| Formula | Symmetry | Case | Functional | Remark | Result |
|---|---|---|---|---|---|
| Ni | Fm-3m, No. 225 | Ag impurity on the (111) surface, unreconstructed, with the A step (close-packed, with a square microfacet), on the vicinal (557) surface with terraces 12.0 Å wide, one Ag per 7.3 Å of step | r2SCAN+rVV10 on rescaled PBEsol geometries | not checked against measurements | terrace-to-step segregation energy (lowest-energy site on each, positive for enrichment at steps) 0.43 eV; change in step formation energy per unit length when Ag moves from a terrace site to a step site -59 meV/Å; log₁₀(θ_step/θ_terrace) for the most favorable step and terrace sites in the dilute Boltzmann limit at 25 °C 7.3; log₁₀(θ_step/θ_terrace) for the most favorable step and terrace sites in the dilute Boltzmann limit at 200 °C 4.6; log₁₀(θ_step/θ_terrace) for the most favorable step and terrace sites in the dilute Boltzmann limit at 400 °C 3.3 |
| the aqueous cleavage of the Si-O bond of Si(OSiH3)2(OCH3)-OSiH3 (a cluster model of SiO2) by F⁻ | - | 3 further explicit waters, etchant at 1 mol/L, associative path | r2SCAN-D4/SMD//B3LYP-D4 | this method missed its lab check; the change with temperature is unreliable | base-10 logarithm of the per-bond Eyring rate in s⁻¹ at 80 °C and an etchant concentration of 1 mol L⁻¹ 0.1 |
| non-crystalline SiCN hydrogenated to 39 at.% H (cell formula Si36N22C28H54) | - | reaction Si-N + HBr → Si-Br + H-N of one molecule with one Si-N bond, at one 1.77 Å bond picked for a low transition state, with the attacked Si bonded to 1 H, 1 N and 2 C, and the leaving N to 1 H and 2 Si at angles of 114° and 121° to the bond | rev-vdW-DF2 on r2SCAN+rVV10 geometries | barely checked against measurements; the glass is a bond-switching model; probably about 0.2 eV too low, to judge by coupled cluster on molecules; the highest of 2 saddles | transition state energy ETS (referenced to the free gas and pristine glass) -0.13 eV; activation energy relative to the molecule's lowest-energy state next to the bond 0.30 eV |
| TiO2 (anatase, 8 f.u.) with Sc on 1 of the Ti sites and 1 H in interstitial positions | - | lowest arrangement found, stress-free | HSE06 on r2SCAN+rVV10 geometries | the same calculation in r2SCAN+rVV10 missed its lab check; these methods wrongly put other TiO2 phases below rutile | ΔE vs. rutile -54.8 meV per formula unit |
| HfSi2 | Cmcm, No. 63 | cleavage along the (010) plane, C49 structure, axes c < a < b, cut between atomic planes 1.55 Å apart, with Si outermost on both sides | PBEsol on rescaled r2SCAN geometries | not checked against measurements | Griffith work of fracture after relaxation in a 1×1 in-plane cell (both fracture surfaces together) 3.82 J m-2; unrelaxed cleavage energy (total for both faces) 3.98 J m-2; maximum traction under rigid separation (estimated at the r2SCAN peak-traction opening) 29.3 GPa |
| single copper adatom on a bare ZrN(100) surface | - | - | RPBE | the same calculation in r2SCAN+rVV10 missed its lab check on metal adatoms; the program warned about an electronic state | atomic adsorption energy with respect to the isolated atom (negative means binding) -1.837 eV |
| Si | - | native silicon interstitial, charge 0, Cs but nearly C2v symmetry | RPBE at r2SCAN's lattice | the structure may be metastable in r2SCAN | mean Si–Si distance (defect Si to 2 neighbours, 64-site cell, 1 k-point) 2.378 Å |
| w-Al0.75Sc0.25N:Ga with Ga at 33.3% of cation sites | - | stress-free, one quasi-random Al20Ga16Sc12N48 cell, single domain | LDA | the same calculation in r2SCAN+rVV10 missed its lab check | piezoelectric charge coefficient (d33) 12.8 pm/V; piezoelectric charge coefficient (d31) -5.0 pm/V; piezoelectric charge coefficient (d15) -3.4 pm/V; effective piezoelectric coefficient d33,f of a clamped film along c 7.70 pm/V |
| ZnMe2 adsorbed on bare TiN(100) | - | coverage 0.86 per nm², intact | r2SCAN+rVV10 | - | min. d(Zn–N), adsorbate Zn to surface N 2.07 Å; largest change in zinc-carbon bond length on adsorption 0.069 Å |
| Ru | - | - | RPBE + Boltzmann transport | - | EMFP at 295 K, ∥ a (ρλ product / phonon-limited resistivity) 6.87 nm; c-axis electron mean free path at 295 K, ρλ/ρph 6.57 nm; current-weighted average electronic mean free path in the a direction at 295 K 8.37 nm; current-weighted electron mean free path along the c axis at 295 K 7.94 nm |
| gas-phase reaction Si(OH) → Si + OH | - | - | a collision-limit estimate on ωB97M(2)//PBE0-D3(BJ) | not checked against measurements | upper limit of log10 k∞ (k∞ in s⁻¹) at 200 °C -38.2; upper limit of log10 k∞ (k∞ in s⁻¹) at 300 °C -28.8; upper limit of log10 k∞ (k∞ in s⁻¹) at 400 °C -22.1 |
| amorphous AlOF | - | reaction AlH2* + F* + SiH4(g) → AlH3* + SiH3F(g) at a top Al atom (originally bonded to 4 F and 2 O), in a rebuilt form of the surface, 1.39 nm² cell | ωB97M-V//r2SCAN+rVV10 | not checked against measurements; a state may be metastable; one site of one small amorphous model | energy of reaction for ligand uptake 2.32 eV |
| amorphous InGaZnO4 | - | O atom (of a hydroxyl; neighbours Ga at 1.88 Å (which has 4 O), Zn at 2.28 Å (5 O), In at 2.31 Å (3 O); H at 1.021 Å; 1.02 Å from the defect) at interstitial H (charge -1; as a hydroxyl; nearest metals Ga at 2.3 Å, Ga at 2.5 Å, Zn at 2.8 Å, In at 2.9 Å and In at 3.0 Å) | LAK ΔSCF on r2SCAN geometries | a learned potential made the glass; it may ionize in a larger cell; metals trap two of the electrons, and in HSE06 such forms are almost never as stable as charge +1; includes a lasting rearrangement of the glass; without the cell's charged background, about 0.2 eV higher per unit of positive charge | ΔBE(O 1s) relative to the O mean in the defect-free film 1.16 eV |
| Hf0.5Zr0.5O2:La,Ta (6.25 and 6.25 cat%, respectively) in the monoclinic P21/c phase | - | stress-free, one quasi-random Hf14Zr14La2Ta2O64 cell | HSE06 on r2SCAN+rVV10 geometries | not checked against measurements | computed E_gap (counting any defect levels) 5.12 eV |
| P42/nmc tetragonal modification of Hf0.5Zr0.5O2 | - | clamped to the polar phase's (111) plane at -1% biaxial strain, in its own lowest orientation, one quasi-random Hf16Zr16O64 cell | PBEsol | not checked against measurements | average high-frequency dielectric constant ε∞ 5.38 |
| pristine Mo(110) | - | reaction MoO2Cl2 → MoO2Cl* + Cl* at a full inhibitor layer of benzenethiol (bound by PhSH → C6H5* + S* + ½ H2; 2.0 per nm²), 1.54 nm² cell, gas at 10 Pa | transition-state theory on rev-vdW-DF2//r2SCAN+rVV10 | not checked against measurements; an upper limit; other bonds change too; with estimated vibrations | log10 of the net rate per site in s⁻¹ at 250 °C, for this reaction in the absence of competing ones 4.2; log10 of the net rate per site in s⁻¹ at 400 °C, for this reaction in the absence of competing ones 4.2; log10 of the net rate per site in s⁻¹ at 550 °C, for this reaction in the absence of competing ones 4.0 |